bare Mo(110), reaction MoO2Cl2 → MoOCl2* + O* at a full inhibitor layer of acetylacetone (enol) (bound by Hacac → C5H7O2* + ½ H2; 3.3 per nm²), 1.54 nm² cell by r2SCAN+rVV10 (remark: not checked against measurements; from a constrained structure, not a true saddle; the inhibitors move aside, over an unknown barrier; the top may be a constrained point on the way into the layer) => E_TS relative to the separated reactants -0.49 eV, inhibitor-induced shift in transition-state energy (inhibited minus uninhibited surface, each at its best site) 4.67 eV
a-HfO2 slab with 6.7 surface OH per nm², reaction O-H* + HfCl4 → O-HfCl3* + HCl at a full inhibitor layer of butanethiol (bound by BuSH + OH* → C4H9S* + H2O; 3.3 per nm²), 1.19 nm² surface unit cell by HSE06-D3(BJ)//r2SCAN+rVV10 (remark: not checked against measurements; from a constrained structure, not a true saddle; one patch of a glass that a learned potential made) => E_TS relative to the separated reactants -0.90 eV, E_TS − E_IS, with the adsorbed state as initial state (IS) 0.78 eV, inhibitor-induced shift in transition-state energy (inhibited minus uninhibited surface, each at its best site) 0.87 eV
a-Si3N4 slab terminated by NH2 (4.3 nm⁻²) and NH (4.3 nm⁻²), reaction [C2H3O2]* + MoF6 → F* + [C2H3O2]MoF5 at a full inhibitor layer of acetic acid (bound by AcOH + NH2* → C2H3O2* + NH3; 4.3 per nm²), less one molecule per cell,, 1.16 nm² surface unit cell by optB88-vdW//r2SCAN+rVV10 (remark: not checked against measurements; a higher saddle may lie on the way; an unconfirmed saddle; its edge-sharing tetrahedra may be unusually reactive; one patch of a glass that a learned potential made; the slab has a lower form) => E_TS relative to the separated reactants 0.53 eV, E_TS − E_IS, with the adsorbed state as initial state (IS) 1.31 eV
clean Ru(0001) surface, reaction SiH2(NEt2)2 → C8H21N2Si* + H* (by C-H scission; SiH2(NEt2)2 = bis(diethylamino)silane) at a full inhibitor layer of (dimethylamino)trimethylsilane (bound by SiMe3(NMe2) → SiC5H14N* + ½ H2; 1.9 per nm²), 1.57 nm² surface unit cell by r2SCAN+rVV10 (remark: not checked against measurements; an unconfirmed saddle; the inhibitors move aside, over an unknown barrier) => E_TS relative to the separated reactants 0.23 eV, E_TS − E_IS, with the adsorbed state as initial state (IS) 0.77 eV, inhibitor-induced shift in transition-state energy (inhibited minus uninhibited surface, each at its best site) 3.90 eV
a-Al2O3 slab with 7.2 surface OH per nm², reaction Mo(CO)6 → Mo(CO)5* + CO at a full inhibitor layer of aniline (bound by aniline + OH* → C6H6N* + H2O; 4.5 per nm²), 1.11 nm² surface unit cell by ωB97M-V//r2SCAN+rVV10 (remark: not checked against measurements; from a constrained structure, not a true saddle; one patch of a glass that a learned potential made; the slab has a lower form) => E_TS relative to the separated reactants 7.22 eV, E_TS − E_IS, with the adsorbed state as initial state (IS) 7.62 eV
TiN (100), bare, reaction [C5H7O2]* + Mo(NMe2)4 → NMe2* + [C5H7O2]Mo(NMe2)3* (Mo(NMe2)4 = tetrakis(dimethylamido)molybdenum) at a full inhibitor layer of acetylacetone (enol) (bound by Hacac → C5H7O2* + ½ H2; 3.4 per nm²), 1.78 nm² surface unit cell by r2SCAN+rVV10 (remark: not checked against measurements; a structure isn't fully relaxed; from a constrained structure, not a true saddle; its electronic state is in doubt) => E_TS relative to the separated reactants 3.46 eV, E_TS − E_IS, with the adsorbed state as initial state (IS) 4.02 eV
amorphous SiO2 with 4.1 OH per nm², reaction [C2H3O2]* + HfI4 → I* + [C2H3O2]HfI3 at a full inhibitor layer of acetic acid (bound by AcOH + OH* → C2H3O2* + H2O; 3.4 per nm²), less one molecule per cell,, 1.45 nm² cell by ωB97M-V//r2SCAN+rVV10 (remark: not checked against measurements; one patch of a glass that a learned potential made; the slab has a lower form) => E_TS relative to the separated reactants 0.10 eV, E_TS − E_IS, with the adsorbed state as initial state (IS) 1.68 eV, E(separated products) − E(separated reactants) 0.25 eV
bare C54 TiSi2(001) surface, reaction [C5H4N]* + HfCl4 → Cl* + [C5H4N]HfCl3* at a full inhibitor layer of pyridine (bound by pyridine → C5H4N* + H*; 3.8 per nm²), less one molecule per cell,, 1.57 nm² surface unit cell by r2SCAN+rVV10 (remark: not checked against measurements; the slab has a lower form; the top may be a constrained point on the way into the layer) => E_TS relative to the separated reactants -0.06 eV